First-principles data

polar orthorhombic (Pca21) Hf0.5Zr0.5O2 with Zn on 3.12% of the cation sites and compensating vacancies on 1.56% of the O sites, (111) film at -2% biaxial strain, one quasi-random Zr16Hf15ZnO63 cell
functional: r²SCAN+rVV10
effective coordination number of O: 3.4
mean bond length of O: 2.121 Å

α-cristobalite SiO2(101) surface with 4.9 single silanol groups per nm², Cl atom (in Cl2HOZr; bonded to Zr; one of 2 alike) of the adsorbed product of the step O-ZrCl3* + H2O → O-ZrCl2(OH)* + HCl (earlier: ZrCl4 binds at O-H and loses Cl as HCl), surface concentration Γ = 0.61 nm⁻²
functional: r²SCAN+rVV10
remark: the product may have lower forms
bond length Cl-Zr: 2.36 Å
height above the adsorbate-free surface's top heavy atom: 2.9 Å

free pair of neutral rhodium and iodine atoms, lowest state found, E(AB) − E(A) − E(B)
functional: scalar-relativistic MP2
remark: not checked against measurements
interaction energy (1.6 Å apart): 15.36 eV
interaction energy (1.8 Å apart): 3.939 eV
interaction energy (2 Å apart): -0.550 eV
interaction energy (2.2 Å apart): -2.247 eV

gaseous SiH3(NH2), name: aminosilane
functional: binary-encounter-Bethe (BEB) theory on Hartree-Fock orbitals with an ωB97M-V threshold
remark: not checked against measurements
electron-impact ionization rate coefficient (Maxwellian electrons, kT = 2 eV): 1.5e-16 m³/s
electron-impact ionization rate coefficient (Maxwellian electrons, kT = 3 eV): 1.3e-15 m³/s
electron-impact ionization rate coefficient (Maxwellian electrons, kT = 5 eV): 9.1e-15 m³/s
electron-impact ionization rate coefficient (Maxwellian electrons, kT = 10 eV): 4.8e-14 m³/s

zinc-blende InP (space group F-43m), vacancy of P next to interstitial H, charge 0, atom: In with 1 H at 2.01 Å and 3 P at 2.53 to 2.60 Å, 2.0 Å from the defect
functional: r2SCAN
remark: the vacancy's electrons may be shared out unevenly
Bader charge of In (ground state): 0.83 e
change in the Bader charge of In (from the perfect crystal): 0.01 e

gas-phase reaction Ba(EtCp)2 → Ba(EtCp) + EtCp
functional: a collision-limit estimate on ωB97M(2)//PBE0-D3(BJ)
remark: not checked against measurements
log10 of an upper bound on the high-pressure rate constant in s⁻¹ (200 °C): -20.5
log10 of an upper bound on the high-pressure rate constant in s⁻¹ (300 °C): -13.3
log10 of an upper bound on the high-pressure rate constant in s⁻¹ (400 °C): -8.2

π-Mg3FeAl9Si5, r2SCAN-relaxed structure
functional: r²SCAN + Boltzmann transport with a constant mean free path
remark: not checked against measurements
transverse orbital magnetoresistance Δρ/ρ (averaged over three axes, with field times mean free path at 100 T nm): 2.1 %
transverse orbital magnetoresistance Δρ/ρ (averaged over three axes, with field times mean free path at 1000 T nm): 67 %
longitudinal orbital magnetoresistance Δρ/ρ (averaged over three axes, with field times mean free path at 100 T nm): 1.2 %
longitudinal orbital magnetoresistance Δρ/ρ (averaged over three axes, with field times mean free path at 1000 T nm): 22 %

HF-modified AlN(0001) (8.0 HF adsorbed per nm², top Al initially 75% NH2-capped and 25% NH3-capped), 1.00 nm² supercell
functional: r²SCAN+rVV10
remark: the polar slab has an unscreened field
mean Bader charge before the modification (surface Al bonded to 1 F of the added atoms): 2.50 e
mean Bader charge after the modification (surface Al bonded to 1 F of the added atoms): 2.53 e
mean length of the intact back bonds to N before the modification (surface Al bonded to 1 F of the added atoms): 1.894 Å
mean length of the intact back bonds to N after the modification (surface Al bonded to 1 F of the added atoms): 1.888 Å

the product complex of the gas-phase ligand exchange WOCl4 + Al(CH3)3 → WO(CH3)Cl3 + Al(CH3)2Cl, singlet
functional: r²SCAN-D4//ωB97X-D3(BJ)
remark: not checked against measurements
enthalpy at 298 K relative to the separated reactants: -129.9 kJ/mol

a-HfO2 with an OH site density of 6.7 sites/nm², reaction O-H* + BuCN → O-(BuCN·H)* (BuCN = pentanenitrile), surface cell area 1.19 nm²
functional: r²SCAN+rVV10
remark: one patch of a glass that a learned potential made
length of the new H-N bond in the product: 1.02 Å
length of the new C-O bond in the product: 1.30 Å

ordered In0.75Al0.25As (space group P-43m), F on the As site, atomically ordered alloy
functional: r²SCAN+rVV10 with HSE06 band edges
remark: spin-orbit coupling matters here, and is left out
transition level above valence band (+2/0): 0.37 eV
transition level below conduction band (+2/0): 0.66 eV

protonolysis reaction ScCl3 + (CH3)2NNH2 → Sc(CH3N(CH3)NH)Cl2 + HCl in the gas phase
functional: PW6B95-D3(BJ)//ωB97X-D3(BJ)
remark: the same calculation in ωB97M-V missed its lab check on transition metals' reaction enthalpies
reaction enthalpy at 298 K: 13.0 kJ/mol

bare Mo(110), surface Mo atom (bonded to 10 Mo, and to 3 C of the adsorbate; level with the adsorbate-free surface's top heavy atom) beside intact adsorbed PhSH, coverage 0.89 per nm²
functional: r²SCAN+rVV10
remark: at best metastable, as a reacted form is lower
shortest bond length Mo-Mo: 2.66 Å
longest bond length Mo-Mo: 3.12 Å
shortest bond length Mo-C (to the adsorbate): 2.19 Å
longest bond length Mo-C (to the adsorbate): 2.46 Å

reaction HCl* + O* → OH* + Cl* on Si-terminated C49-TiSi2(021) (axes a < c < b)
functional: optB88-vdW//rev-vdW-DF2
remark: the same calculation in rev-vdW-DF2 missed its lab check
activation barrier from the separately adsorbed reactants: 0.01 eV

the aqueous cleavage of the Sn-O bond of Sn(CH3)(OH)2-OSn(OH)2CH3 (a cluster model of a tin-oxo resist) by F⁻, 3 further explicit waters, etchant at 1 mol/L, a path on which the metal first binds the new group
functional: ωB97M-V/SMD//B3LYP-D4
remark: this method missed its lab check; in ωB97M-V/SMD it lies below a neighboring minimum, so is no barrier from that side; includes the metal's uptake of water; the metal may hold too few waters; forms with a further bridge, which can be much lower, were left out
Gibbs energy of the first transition state relative to the separated reactants (Sn-F forms, 25 °C): 17.2 kJ/mol

amorphous InGaZnO4 quenched at 270 K/ps, nearest metal to an H on metal at an O vacancy holding two H (charge +2)
functional: LAK ΔSCF on r²SCAN geometries
remark: not checked against measurements; a learned potential made the glass; some sites include a lasting rearrangement of the glass
scatter (1σ) of the core-level Ga 2p binding-energy shift (over 5 sites where that is Ga): 0.21 eV